DFT results

Formula; Symmetry; System; Method; Ballistic conductance per unit area across the (001) plane [×10¹⁵ S/m²]; Ballistic conductance per unit area across the (110) plane [×10¹⁵ S/m²]; Ballistic conductance per unit area across the (111) plane [×10¹⁵ S/m²]
rocksalt titanium(IV) carbide; #225; at the r2SCAN equilibrium geometry; r²SCAN; 0.303; 0.319; 0.333